NaIrSe2 [R3m] was studied in DFT (r2SCAN), where its hole mass (harmonic mean over directions) equals 1.030 m_e.
Sr₂CdSe₂F₂ [P-4m2] was studied in GLLB-SC (remark: doubtful), where its hole mass (harmonic mean over directions) equals 0.845 m_e.
Within DFT (PBEsol), SrAlSn3 [I4mm] (remark: without LO-TO splitting) is found to have a highest zone-center phonon of 275 cm⁻¹.
Nb₃W₅ [Im-3m] was studied in OFR2, where its density of states within about 0.2 eV of the Fermi level equals 0.450 states/eV per atom.
Ag2CuAsTe4 [I-4] (-1% biaxial strain in the (110) plane) was studied in HISS (remark: doubtful), where its calculated band gap equals 0.57 eV.
Within DFT (r2SCAN), MgCd5Se6 [R3] is found to have a lowest optical phonon at the zone centre (negative if imaginary) of 35.91 cm⁻¹, a mean electronic relative permittivity of 5.897 and a long-wavelength refractive index (mean over directions) of 2.428.
CaWO₄ [I4₁/a] ((001) biaxial strain, ε = +0.75%) was studied in DFT (PBEsol), where its lowest optical phonon at the zone centre (negative if imaginary) equals 79.97 cm⁻¹, its mean electronic relative permittivity equals 3.905, its long-wavelength refractive index (mean over directions) equals 1.976 and its birefringence (extraordinary less ordinary index) equals 0.018. Experimentally, unstrained CaWO4 (scheelite, I41/a) has an electronic permittivity of 3.75 (along c), a refractive index of 1.918 (at 589 nm) and a size of the birefringence of 0.016 (at 589 nm, natural).
Rb2TeO4 [I4/mmm] was studied in hybrid DFT (HSE06), where its lattice constant a equals 3.986 Å, its lattice constant c equals 14.28 Å, its density equals 5.308 g/cm³ and its mean distance to the nearest neighbour equals 2.174 Å.